First-principles data

ReWS2Se2 [P3m1], at 1.5 GPa / PBE+D3(BJ) / dilatation ΔV/V: -2.565 %
Li2TaNbO6 [R-3] / r²SCANh / calculated band gap E_g: 4.0 eV